DFT results

Crystal, Symmetry, Functional, Lowest optical-branch frequency at the BZ center (negative for an imaginary mode) [cm-1]
VMoPt4, "Pmmm, #47", DFT-PBEsol, 74.21